CeGa2(0001) slab (P6/mmm), 2 Ga termination above Ce
functional: r2SCAN
vacuum work function: 4.36 eV